r2SCAN meta-GGA run on a-In–Ga–Zn–O with cation ratio In:Ga:Zn = 2:3:1, Ga atom (neighbours O at 1.82, 1.83, 1.84 and 1.88 Å; nearest metal Ga at 3.04 Å; 2.37 Å from the defect) at interstitial H (charge +1; as a hydroxyl; nearest metals Ga at 2.4 Å, In at 2.5 Å, Ga at 2.5 Å, Ga at 2.8 Å and Ga at 3.0 Å) (remark: not checked against measurements; a learned potential made the glass; includes a lasting rearrangement of the glass; without the cell's charged background, about 0.2 eV higher per unit of positive charge; with the core hole its sign may differ) finished: Ga 1s binding energy shift without final-state effects, relative to the Ga average in the defect-free film = 0.09 eV, initial-state contribution to the Ga 1s binding energy shift, referenced to the same atom with no defect present = 0.34 eV
r2SCAN meta-GGA run on InGaZnO4 in a low-density amorphous state at 5.24 g/cm³, Ga atom (bonded to 4 O; 3.36 Å from the defect) at an O vacancy with one H 2.5 Å away (charge -1; as H on metal; the missing O was bonded to 1 In and 2 Zn; the metals nearest to the vacant site are Zn at 1.2 Å, In at 1.9 Å, Zn at 2.8 Å, Ga at 3.1 Å and Ga at 3.4 Å) (remark: not checked against measurements; a learned potential made the glass; metals trap two of the electrons, and in HSE06 such forms are almost never as stable as charge +1; without the cell's charged background, about 0.2 eV higher per unit of positive charge; with the core hole its sign may differ) finished: Ga 1s binding energy shift without final-state effects, relative to the Ga average in the defect-free film = -0.15 eV, initial-state contribution to the Ga 1s binding energy shift, referenced to the same atom with no defect present = 0.20 eV
r2SCAN meta-GGA run on amorphous oxide of Ga and Zn in the atomic ratio 2:1, Ga atom (bonded to 4 O; 2.69 Å from the defect) at interstitial H (charge +1; as a hydroxyl; nearest metals Ga at 2.3 Å, Ga at 2.6 Å, Ga at 2.7 Å, Ga at 3.1 Å and Ga at 3.3 Å) (remark: not checked against measurements; a learned potential made the glass; includes a lasting rearrangement of the glass; without the cell's charged background, about 0.2 eV higher per unit of positive charge; with the core hole its sign may differ) finished: Ga 1s binding energy shift without final-state effects, relative to the Ga average in the defect-free film = -0.42 eV, initial-state contribution to the Ga 1s binding energy shift, referenced to the same atom with no defect present = 0.08 eV
r2SCAN meta-GGA run on Ga2O3 in the amorphous phase, Ga atom (bonded to 4 O; 2.38 Å from the defect) at an O vacancy with one H 2.4 Å away (charge -1; as H on metal; the missing O was bonded to 4 Ga; the metals nearest to the vacant site are Ga at 1.2 Å, Ga at 1.5 Å, Ga at 3.2 Å, Ga at 3.4 Å and Ga at 3.4 Å) (remark: not checked against measurements; a learned potential made the glass; metals trap two of the electrons; without the cell's charged background, about 0.2 eV higher per unit of positive charge; with the core hole its sign may differ) finished: Ga 1s binding energy shift without final-state effects, relative to the Ga average in the defect-free film = -0.01 eV, initial-state contribution to the Ga 1s binding energy shift, referenced to the same atom with no defect present = -0.04 eV
r2SCAN meta-GGA run on amorphous oxide of Ga and Zn in the atomic ratio 5:1, Ga atom (with a share of the trapped electrons; neighbours O at 1.92, 1.92, 1.93 and 2.33 Å; nearest metal Ga at 2.41 Å; 1.76 Å from the defect) at an O vacancy (charge 0; the missing O was bonded to 3 Ga and 1 Zn; nearest metals Ga at 1.4 Å, Ga at 1.8 Å, Zn at 2.6 Å, Ga at 2.8 Å and Ga at 3.5 Å) (remark: not checked against measurements; a learned potential made the glass; includes a lasting rearrangement of the glass; with the core hole its sign may differ) finished: Ga 1s binding energy shift without final-state effects, relative to the Ga average in the defect-free film = -0.22 eV, initial-state contribution to the Ga 1s binding energy shift, referenced to the same atom with no defect present = -0.31 eV
r2SCAN meta-GGA run on amorphous oxide of In and Ga in the atomic ratio 1:1, Ga atom (bonded to 4 O; 3.48 Å from the defect) at an O vacancy (charge +2; the missing O was bonded to 3 Ga; nearest metals Ga at 2.2 Å, Ga at 2.2 Å, Ga at 2.8 Å, Ga at 2.9 Å and Ga at 3.5 Å) (remark: not checked against measurements; a learned potential made the glass; without the cell's charged background, about 0.2 eV higher per unit of positive charge; with the core hole its sign may differ) finished: Ga 1s binding energy shift without final-state effects, relative to the Ga average in the defect-free film = 0.05 eV, initial-state contribution to the Ga 1s binding energy shift, referenced to the same atom with no defect present = 0.10 eV
r2SCAN meta-GGA run on a-In–Ga–Zn–O with cation ratio In:Ga:Zn = 5:1:6, Ga atom (neighbours O at 1.83, 1.86 and 1.88 Å; H at 1.57 Å; nearest metal In at 3.05 Å; 1.57 Å from the defect) at an O vacancy with one H 3.2 Å away (charge -1; as H on metal; the missing O was bonded to 1 In, 1 Ga and 1 Zn; the metals nearest to the vacant site are In at 1.7 Å, In at 2.0 Å, In at 2.3 Å, Zn at 2.3 Å and Zn at 3.7 Å) (remark: not checked against measurements; a learned potential made the glass; the structure isn't a minimum in HSE06; metals trap two of the electrons, and in HSE06 such forms are almost never as stable as charge +1; without the cell's charged background, about 0.2 eV higher per unit of positive charge; with the core hole its sign may differ) finished: Ga 1s binding energy shift without final-state effects, relative to the Ga average in the defect-free film = 0.16 eV, initial-state contribution to the Ga 1s binding energy shift, referenced to the same atom with no defect present = 0.28 eV
r2SCAN meta-GGA run on amorphous oxide of In and Ga in the atomic ratio 3:1, Ga atom (bonded to 4 O; 2.92 Å from the defect) at interstitial H (charge -1; as H on metal; nearest metals In at 1.8 Å, In at 2.0 Å, Ga at 2.9 Å, In at 3.1 Å and In at 3.3 Å) (remark: not checked against measurements; a learned potential made the glass; usually not the lowest form at this charge; without the cell's charged background, about 0.2 eV higher per unit of positive charge; with the core hole its sign may differ) finished: Ga 1s binding energy shift without final-state effects, relative to the Ga average in the defect-free film = -0.35 eV, initial-state contribution to the Ga 1s binding energy shift, referenced to the same atom with no defect present = -0.27 eV
r2SCAN meta-GGA run on amorphous oxide of In and Ga in the atomic ratio 1:2, Ga atom (bonded to 4 O; 3.49 Å from the defect) at interstitial H (charge -1; as a hydroxyl; nearest metals Ga at 2.5 Å, Ga at 2.6 Å, In at 2.6 Å, Ga at 2.8 Å and In at 2.8 Å) (remark: not checked against measurements; a learned potential made the glass; metals trap two of the electrons, and in HSE06 such forms are almost never as stable as charge +1; includes a lasting rearrangement of the glass; without the cell's charged background, about 0.2 eV higher per unit of positive charge; with the core hole its sign may differ) finished: Ga 1s binding energy shift without final-state effects, relative to the Ga average in the defect-free film = 0.12 eV, initial-state contribution to the Ga 1s binding energy shift, referenced to the same atom with no defect present = -0.08 eV
r2SCAN meta-GGA run on a-In–Ga–Zn–O with cation ratio In:Ga:Zn = 1:4:1, Ga atom (bonded to 5 O; 2.49 Å from the defect) at interstitial H (charge -1; as a hydroxyl; nearest metals Ga at 2.4 Å, Ga at 2.5 Å, Ga at 2.6 Å, Ga at 3.0 Å and In at 3.1 Å) (remark: not checked against measurements; a learned potential made the glass; metals trap two of the electrons, and in HSE06 such forms are almost never as stable as charge +1; without the cell's charged background, about 0.2 eV higher per unit of positive charge; with the core hole its sign may differ) finished: Ga 1s binding energy shift without final-state effects, relative to the Ga average in the defect-free film = -0.06 eV, initial-state contribution to the Ga 1s binding energy shift, referenced to the same atom with no defect present = 0.39 eV
r2SCAN meta-GGA run on amorphous In-Ga oxide (In:Ga = 1:5), Ga atom (bonded to 4 O; 3.55 Å from the defect) at an O vacancy (charge +2; the missing O was bonded to 3 Ga; nearest metals Ga at 2.1 Å, Ga at 2.4 Å, Ga at 3.0 Å, Ga at 3.1 Å and Ga at 3.6 Å) (remark: not checked against measurements; a learned potential made the glass; includes a lasting rearrangement of the glass; without the cell's charged background, about 0.2 eV higher per unit of positive charge; with the core hole its sign may differ) finished: Ga 1s binding energy shift without final-state effects, relative to the Ga average in the defect-free film = -0.07 eV, initial-state contribution to the Ga 1s binding energy shift, referenced to the same atom with no defect present = -0.04 eV
r2SCAN meta-GGA run on amorphous In-Ga-Zn oxide (In:Ga:Zn = 3:2:1), Ga atom (neighbours O at 1.88, 1.94, 1.99, 2.14 and 2.19 Å; H at 1.73 Å; nearest metal In at 2.89 Å; 1.73 Å from the defect) at interstitial H (charge -1; as H on metal; nearest metals Ga at 1.7 Å, Ga at 1.9 Å, Ga at 2.8 Å, Ga at 2.9 Å and In at 3.3 Å) (remark: not checked against measurements; a learned potential made the glass; usually not the lowest form at this charge; without the cell's charged background, about 0.2 eV higher per unit of positive charge; with the core hole its sign may differ) finished: Ga 1s binding energy shift without final-state effects, relative to the Ga average in the defect-free film = -0.14 eV, initial-state contribution to the Ga 1s binding energy shift, referenced to the same atom with no defect present = -0.24 eV